At the B2GP-PLYP-D3(BJ)//ωB97X-D3(BJ) level, the gas-phase dissociative ionization e⁻ + BCl2(dmae) → BCl(dmae)⁺ + Cl + 2 e⁻ (dmae: 2-dimethylaminoethoxo) (remark: not checked against measurements) shows a thermochemical threshold at 0 K of 9.31 eV.
According to PBEsol on HSE06 geometries, C on N's site next to a vacancy of N in wurtzite AlN [P63mc] (charge +3, spin 1/2, about Cs symmetry, nucleus: Al with 3 N at 1.88 to 1.89 Å and 1 C at 1.93 Å, 1.93 Å from the atom with the most spin) (remark: the isotropic part lacks core polarization) has a ²⁷Al isotropic hyperfine coupling constant of -19.9 MHz and a ²⁷Al dipolar hyperfine coupling b (A$_{∥}$ = a$_{iso}$ + 2b) of -0.32 MHz.
According to ωB97X-D3(BJ), the pre-abstraction complex for ZrF$_{4}$ + CH$_{3}$ → ZrF$_{3}$ + CH$_{3}$F (gas phase) (multiplicity = 2) has a ΔS with respect to the free reactants at 298 K and 1 bar of -108.8 J/(mol K), a bond length d_Zr–C of the additional bond between the two reacting species of 2.88 angstrom, a Mayer bond order (MBO) of the additional Zr–C bond linking the reactants of 0.25, a net Hirshfeld charge on the first reactant moiety of -0.15 e and a sum of atomic spin populations over the first reactant of 0.13.
At the transition-state theory on ωB97M-V//r²SCAN+rVV10 level, MoOCl4 adsorbed on OH-terminated amorphous SiO$_{2}$ (4.1 OH nm⁻²) (A = 1.45 nm², P = 10 Pa) (remark: not checked against measurements; one patch of a glass that a learned potential made; the slab has a lower form) shows a base-10 logarithm of the equilibrium fractional coverage of the intact adsorbate at 250 °C, without reactions of -4.7.